crystal & space group & method & result \\
\hline
ThZn$_{4}$Ga$_{3}$ & P4/mmm, no. 123 & r2SCAN & unscreened intraband plasma energy 4.81 eV; lowest principal unscreened plasma frequency 3.29 eV; energy of the lowest plasmon mode 13.86 eV; solar absorptance α$_{s}$ (opaque) 38 %; fraction of daylight transmitted by a 10-nm-thick film 15 %; hyperbolic window width 0.00 eV \\
WFe$_{4}$Ni & F$\bar{4}$3m, no. 216 & r2SCAN & unscreened intraband plasma energy 3.58 eV; energy of the lowest plasmon mode 16.09 eV; plasmonic quality factor −ε$_{1}$/ε$_{2}$ at 633 nm 0.13; solar absorptance α$_{s}$ (opaque) 37 %; fraction of daylight transmitted by a 10-nm-thick film 17 %; mean imaginary dielectric constant ε₂ due to interband transitions at wavelengths of 800 to 2500 nm 59 \\
La6SnSb & P4/mmm & r2SCAN & unscreened intraband plasma energy 4.22 eV; lowest principal unscreened plasma frequency 3.99 eV; energy of the lowest plasmon mode 10.18 eV; plasmonic quality factor −ε$_{1}$/ε$_{2}$ at 633 nm 0.59; solar absorptance α$_{s}$ (opaque) 35 %; fraction of daylight transmitted by a 10-nm-thick film 32 % \\
LaIr$_{2}$In$_{5}$ & Immm, no. 71 & r2SCAN & unscreened intraband plasma energy 4.37 eV; lowest principal unscreened plasma frequency 3.99 eV; energy of the lowest plasmon mode 12.56 eV; solar absorptance α$_{s}$ (opaque) 42 %; fraction of daylight transmitted by a 10-nm-thick film 26 %; hyperbolic window width 0.00 eV \\
Zr6CoSn2 & P-62m & r2SCAN & unscreened intraband plasma energy 3.78 eV; lowest principal unscreened plasma frequency 2.08 eV; energy of the lowest plasmon mode 16.39 eV; solar absorptance α$_{s}$ (opaque) 45 %; fraction of daylight transmitted by a 10-nm-thick film 28 %; hyperbolic window width 0.00 eV \\
La$_{2}$MgPd$_{3}$Zn$_{4}$ & P$\bar{4}$m2, no. 115 & r2SCAN & unscreened intraband plasma energy 4.29 eV; lowest principal unscreened plasma frequency 3.01 eV; energy of the lowest plasmon mode 11.98 eV; plasmonic quality factor −ε$_{1}$/ε$_{2}$ at 633 nm 0.71; solar absorptance α$_{s}$ (opaque) 32 %; fraction of daylight transmitted by a 10-nm-thick film 37 % \\
Pt$_{4}$AgZn$_{5}$ & P4/mmm, no. 123 & r2SCAN & unscreened intraband plasma energy 7.04 eV; lowest principal unscreened plasma frequency 6.53 eV; plasmonic quality factor −ε$_{1}$/ε$_{2}$ at 633 nm 0.58; solar absorptance α$_{s}$ (opaque) 32 %; fraction of daylight transmitted by a 10-nm-thick film 34 %; hyperbolic window width 0.00 eV \\
LaPdCuGa$_{2}$ & P4/nmm, no. 129 & r2SCAN & unscreened intraband plasma energy 4.85 eV; lowest principal unscreened plasma frequency 3.58 eV; energy of the lowest plasmon mode 12.89 eV; plasmonic quality factor −ε$_{1}$/ε$_{2}$ at 633 nm 0.69; solar absorptance α$_{s}$ (opaque) 35 %; fraction of daylight transmitted by a 10-nm-thick film 36 % \\
TiCoAl2 & Cmcm & r2SCAN & unscreened intraband plasma energy 3.73 eV; lowest principal unscreened plasma frequency 2.96 eV; energy of the lowest plasmon mode 17.03 eV; solar absorptance α$_{s}$ (opaque) 46 %; fraction of daylight transmitted by a 10-nm-thick film 27 %; hyperbolic window width 0.00 eV \\
NbNiB & C2/m, no. 12 & r2SCAN & unscreened intraband plasma energy 3.97 eV; lowest principal unscreened plasma frequency 3.38 eV; energy of the lowest plasmon mode 21.12 eV; solar absorptance α$_{s}$ (opaque) 43 %; fraction of daylight transmitted by a 10-nm-thick film 22 %; hyperbolic window width 0.00 eV \\
Th$_{2}$Pt$_{4}$BeSi$_{3}$ & P$\bar{4}$m2, no. 115 & r2SCAN & unscreened intraband plasma energy 3.78 eV; lowest principal unscreened plasma frequency 2.55 eV; energy of the lowest plasmon mode 17.37 eV; solar absorptance α$_{s}$ (opaque) 46 %; fraction of daylight transmitted by a 10-nm-thick film 33 %; hyperbolic window width 0.00 eV \\
SrTcPH & P4/nmm & r2SCAN & unscreened intraband plasma energy 3.57 eV; lowest principal unscreened plasma frequency 0.92 eV; energy of the lowest plasmon mode 5.58 eV; solar absorptance α$_{s}$ (opaque) 60 %; fraction of daylight transmitted by a 10-nm-thick film 39 %; hyperbolic window width 0.08 eV \\
Ho2NiGe6 & Amm2 & r2SCAN & unscreened intraband plasma energy 4.14 eV; lowest principal unscreened plasma frequency 2.38 eV; energy of the lowest plasmon mode 16.40 eV; plasmonic quality factor −ε$_{1}$/ε$_{2}$ at 633 nm 0.02; solar absorptance α$_{s}$ (opaque) 40 %; fraction of daylight transmitted by a 10-nm-thick film 21 % \\
Pd$_{2}$RhTe$_{6}$ & P$\bar{3}$1m, no. 162 & r2SCAN+rVV10 & unscreened intraband plasma energy 4.61 eV; lowest principal unscreened plasma frequency 4.00 eV; energy of the lowest plasmon mode 18.51 eV; plasmonic quality factor −ε$_{1}$/ε$_{2}$ at 633 nm 0.38; solar absorptance α$_{s}$ (opaque) 33 %; fraction of daylight transmitted by a 10-nm-thick film 19 % \\
LaYNi$_{2}$ & Amm2, no. 38 & r2SCAN & unscreened intraband plasma energy 4.02 eV; lowest principal unscreened plasma frequency 3.18 eV; energy of the lowest plasmon mode 12.12 eV; solar absorptance α$_{s}$ (opaque) 41 %; fraction of daylight transmitted by a 10-nm-thick film 23 %; hyperbolic window width 0.00 eV \\
MgNi$_{3}$B & Pm$\bar{3}$m, no. 221 & r2SCAN & unscreened intraband plasma energy 3.85 eV; energy of the lowest plasmon mode 16.25 eV; plasmonic quality factor −ε$_{1}$/ε$_{2}$ at 633 nm 0.50; solar absorptance α$_{s}$ (opaque) 41 %; fraction of daylight transmitted by a 10-nm-thick film 33 %; mean imaginary dielectric constant ε₂ due to interband transitions at wavelengths of 800 to 2500 nm 35 \\
YPdBC & P4/nmm, no. 129 & r2SCAN & unscreened intraband plasma energy 3.97 eV; energy of the lowest plasmon mode 13.57 eV; solar absorptance α$_{s}$ (opaque) 55 %; fraction of daylight transmitted by a 10-nm-thick film 30 %; hyperbolic window width 0.00 eV; mean imaginary dielectric constant ε₂ due to interband transitions at wavelengths of 800 to 2500 nm 9.8 \\
Mg$_{2}$ZrTi & P4mm, no. 99 & r2SCAN & unscreened intraband plasma energy 3.68 eV; lowest principal unscreened plasma frequency 2.76 eV; energy of the lowest plasmon mode 12.67 eV; plasmonic quality factor −ε$_{1}$/ε$_{2}$ at 633 nm 0.18; solar absorptance α$_{s}$ (opaque) 36 %; fraction of daylight transmitted by a 10-nm-thick film 16 % \\
PtCu$_{2}$Zn$_{6}$ & P$\bar{3}$m1, no. 164 & r2SCAN & unscreened intraband plasma energy 7.49 eV; lowest principal unscreened plasma frequency 6.70 eV; energy of the lowest plasmon mode 13.22 eV; plasmonic quality factor −ε$_{1}$/ε$_{2}$ at 633 nm 0.87; solar absorptance α$_{s}$ (opaque) 26 %; fraction of daylight transmitted by a 10-nm-thick film 24 % \\
Ti$_{8}$C$_{4}$ON$_{3}$ & R$\bar{3}$m, no. 166 & r2SCAN & unscreened intraband plasma energy 5.30 eV; lowest principal unscreened plasma frequency 4.65 eV; energy of the lowest plasmon mode 12.21 eV; solar absorptance α$_{s}$ (opaque) 45 %; fraction of daylight transmitted by a 10-nm-thick film 52 %; hyperbolic window width 0.00 eV \\
LuNiGe2 & Immm & r2SCAN & unscreened intraband plasma energy 4.07 eV; lowest principal unscreened plasma frequency 2.93 eV; energy of the lowest plasmon mode 16.95 eV; solar absorptance α$_{s}$ (opaque) 46 %; fraction of daylight transmitted by a 10-nm-thick film 23 %; hyperbolic window width 0.00 eV \\
Y$_{2}$PS & P4/mmm, no. 123 & r2SCAN & unscreened intraband plasma energy 5.05 eV; lowest principal unscreened plasma frequency 4.99 eV; energy of the lowest plasmon mode 1.84 eV; width of the transparency window above the plasmon 0.00 eV; solar absorptance α$_{s}$ (opaque) 50 %; fraction of daylight transmitted by a 10-nm-thick film 74 % \\
BaCu2Se3 & P21/m & r2SCAN & unscreened intraband plasma energy 3.71 eV; lowest principal unscreened plasma frequency 0.54 eV; energy of the lowest plasmon mode 13.32 eV; solar absorptance α$_{s}$ (opaque) 62 %; fraction of daylight transmitted by a 10-nm-thick film 64 %; hyperbolic window width 0.70 eV \\
B2 TiRh & - & r2SCAN & unscreened intraband plasma energy 6.21 eV; energy of the lowest plasmon mode 10.81 eV; solar absorptance α$_{s}$ (opaque) 44 %; fraction of daylight transmitted by a 10-nm-thick film 32 %; mean imaginary dielectric constant ε₂ due to interband transitions at wavelengths of 800 to 2500 nm 15 \\